First-principles data

Crystal; Symmetry; Method; Perceptual lightness L*; Color coordinate a*; Color parameter b*; Colour coordinate C* (CIELAB)
Mg5Al; #1; DFT-r2SCAN; 96; 0.00; 0.00; 0.00
BaMo3As3; #176; DFT-r2SCAN; 73; -2; -2; 3
WCo3; P-6m2; DFT-r2SCAN; 86; -1; 4; 4
Y4Ru3Au; #123; DFT-r2SCAN; 74; -3; 5; 6
Zr3IrPt2Al3; #189; DFT-r2SCAN; 76; 0.00; 4; 4
SrLaAl4; F-43m; DFT-r2SCAN; 83; -4; 5; 7
CoBe5; #216; DFT-r2SCAN; 74; -4; 4; 6
Hf5Ge3N; #193; DFT-r2SCAN; 74; -2; 1; 3